Compound; System; Theory; Remark; Electric quadrupole coupling constant C_Q of the O-17 nucleus [MHz]
a-InGaZnO4 (low density, 5.24 g/cc); O atom (bonded to 1 In and 2 Zn at 1.91 to 2.11 Å), defect-free, quenched sample 3; r²SCAN with semicore states; "such values missed their lab check; a learned potential made the glass"; 1.90